Compound  System  Theory  Remark  Shortest distance from the molecule's F to an inhibitor's H [Å]  Precursor W height above the top non-hydrogen atom of the undisturbed layer [Å]  Bader charge of the adsorbate [e]
W(110) (clean surface)  WF6 adsorbed on a full inhibitor layer of acetic acid (bound by AcOH → C2H3O2* + ½ H2; 7.4 per nm²), less one molecule per cell,, 1.48 nm² surface unit cell  r2SCAN+rVV10  the adsorbed precursor is ionized, so this holds only at about one per cell  2.29  3.3  -0.62